First-principles data

When Ge3Se2Te (space group C2/c) is calculated with PET-MAD-S 1.6 (machine-learned potential) (remark: without LO-TO splitting), the top optical phonon is 178 cm-1.

When Al4Fe3MnY2C2 (space group Fmmm) is calculated with r²SCAN, the lattice constant a is 7.715 Å, the lattice constant b is 7.735 Å, the lattice constant c is 10.98 Å, the density is 5.394 g/cm³ and the mean distance to the nearest neighbour is 2.222 Å.